First-principles data

Compound & System & Method & Remark & per-cell infrared absorption intensity for light polarized normal to the surface [km/mol] \\
\hline
Q³ α-cristobalite SiO2(101) surface (4.9 SiOH nm⁻²) & band of the Mo-Cl stretch of Cl bonded to Mo (one mode per cell) at the reacting site after the step O-MoCl4* + AlEt3 → O-MoEtCl3* + AlEt2Cl (earlier: MoCl5 binds at O-H and loses Cl as HCl), lateral cell size 1.6 nm² & r2SCAN+rVV10 & not checked against measurements; the product may have lower forms; less sure, as it couples to atoms that were held & 12 \\